Simulation summary

CrGaO3 in R-3, No. 148, ion: O, by: vacancy, directions: 3 by r2SCAN+U (on a learned potential's structures, which DFT didn't relax again where its forces were small, with any size correction from that potential's own relaxations) => oxygen vacancy migration energy for three-dimensional diffusion 1.68 eV
TaAlO4 in C2/m, No. 12 by r2SCAN (on a learned potential's structures, which DFT didn't relax again where its forces were small, with any size correction from that potential's own relaxations) (remark: here with no correction for the supercell's size) => oxygen vacancy migration energy for three-dimensional diffusion 2.07 eV
ZrBa6O8 in Fm-3m, No. 225, ion: O, by: vacancy, directions: 3 by r2SCAN (on a learned potential's structures, which DFT didn't relax again where its forces were small, with any size correction from that potential's own relaxations) => oxygen vacancy migration energy for three-dimensional diffusion 0.93 eV
ZnLa2O4 in Cmce, No. 64, ion: O, by: vacancy, directions: 3 by r2SCAN (on a learned potential's structures, which DFT didn't relax again where its forces were small, with any size correction from that potential's own relaxations) => oxygen vacancy migration energy for three-dimensional diffusion 1.24 eV
La4Ga2O9 in P21/c, ion: O, by: vacancy, directions: 3 by r2SCAN (on a learned potential's structures, which DFT didn't relax again where its forces were small, with any size correction from that potential's own relaxations) (remark: here with no correction for the supercell's size) => oxygen vacancy migration energy for three-dimensional diffusion 1.23 eV
ZnNi9O10 in P-1 by r2SCAN+U (on a learned potential's structures, which DFT didn't relax again where its forces were small, with any size correction from that potential's own relaxations) (remark: here with no correction for the supercell's size) => oxygen vacancy migration energy for three-dimensional diffusion 2.55 eV
perovskite InGdO3, ion: O, by: vacancy, directions: 3 by r2SCAN (on a learned potential's structures, which DFT didn't relax again where its forces were small, with any size correction from that potential's own relaxations) (remark: here with no correction for the supercell's size) => oxygen vacancy migration energy for three-dimensional diffusion 0.58 eV
MoGdBa2O6 in C2/m, No. 12 by r2SCAN+U (on a learned potential's structures, which DFT didn't relax again where its forces were small, with any size correction from that potential's own relaxations) (remark: here with no correction for the supercell's size) => oxygen vacancy migration energy for three-dimensional diffusion 1.01 eV
TaCuO3 in R-3c, No. 167, ion: O, by: vacancy, directions: 3 by r2SCAN (on a learned potential's structures, which DFT didn't relax again where its forces were small, with any size correction from that potential's own relaxations) (remark: here with no correction for the supercell's size) => oxygen vacancy migration energy for three-dimensional diffusion 0.88 eV
lithium niobate-type MgGeO3, ion: O, by: vacancy, directions: 3 by r2SCAN (on a learned potential's structures, which DFT didn't relax again where its forces were small, with any size correction from that potential's own relaxations) => oxygen vacancy migration energy for three-dimensional diffusion 0.74 eV
La3FeO6 in Cmc21 by r2SCAN (on a learned potential's structures, which DFT didn't relax again where its forces were small, with any size correction from that potential's own relaxations) (remark: here with no correction for the supercell's size) => oxygen vacancy migration energy for three-dimensional diffusion 1.26 eV
Ta2CdBa3O9 in P-3m1, No. 164 by r2SCAN (on a learned potential's structures, which DFT didn't relax again where its forces were small, with any size correction from that potential's own relaxations) => oxygen vacancy migration energy for three-dimensional diffusion 1.81 eV